At the PBE level, RuGeO4 in Cmmm, no. 65 shows a near-Fermi-level density of states (DOS, window half-width ≈ 0.2 eV) of 0.487 states/eV per atom.
At the PBEsol level, Al2AsSb in R3m, no. 160 (remark: doubtful) shows a relative permittivity εr (electronic contribution, averaged over directions) of 10.88 and a directionally averaged long-wavelength refractive index of 3.299.